Calculated properties

r2SCAN gives the (10-10) surface of Sc2Al [P63/mmc] (ending in half a plane of Sc over ScAl) an average surface stress (fxx + fyy)/2 (positive in tension) of 0.7 N/m.

r2SCAN gives the (100) surface of Co3Ge4 [C2/m] (ending in half a plane of Ge over Co and, on the other side, ending in half a plane of Ge over Ge and Co) a surface energy γ̄ (mean of top and bottom surfaces) of 1.51 J/m^2 and a mean surface stress (fxx + fyy)/2 (tension positive) of 1.0 N/m.

r2SCAN gives the hexagonal Ag1 Nd1 Pb1(10-10) surface [P63mc] (half a plane of Nd termination above AgPb) an E_surf of 1.20 J/m^2.

r2SCAN gives the (011) surface of MnCoAl12 [Amm2] (ending in Al over Al, 2 Al, 2 Al, Al and Mn and, on the other side, ending in 2 Al over 2 Al, Al and Co) a surface energy γ̄ (mean of top and bottom surfaces) of 1.25 J/m^2 and a mean surface stress (fxx + fyy)/2 (tension positive) of 1.5 N/m.